[r2SCAN] WMoC (No. 14): Im ε_inter at ħω = 0.5 eV = 84, Im ε_inter at ħω = 0.75 eV = 65, Im ε_inter at ħω = 1 eV = 56, Im ε_inter at ħω = 1.25 eV = 41, Im ε_inter at ħω = 1.5 eV = 29, Im ε_inter at ħω = 2 eV = 20
[r2SCAN] Mg2Ni (I4/mcm): Im ε_inter at ħω = 0.5 eV = 74, Im ε_inter at ħω = 0.75 eV = 34, Im ε_inter at ħω = 1 eV = 17, Im ε_inter at ħω = 1.25 eV = 13, Im ε_inter at ħω = 1.5 eV = 14, Im ε_inter at ħω = 2 eV = 16
[r2SCAN+rVV10] Y₄PTeSe₂ (No. 10): Im ε_inter at ħω = 0.5 eV = 58, Im ε_inter at ħω = 0.75 eV = 13, Im ε_inter at ħω = 1 eV = 5.7, Im ε_inter at ħω = 1.25 eV = 7.1, Im ε_inter at ħω = 1.5 eV = 15, Im ε_inter at ħω = 2 eV = 4.1
[r2SCAN] Ti₂NbIn (No. 123): Im ε_inter at ħω = 0.5 eV = 49, Im ε_inter at ħω = 0.75 eV = 32, Im ε_inter at ħω = 1 eV = 32, Im ε_inter at ħω = 1.25 eV = 21, Im ε_inter at ħω = 1.5 eV = 22, Im ε_inter at ħω = 2 eV = 25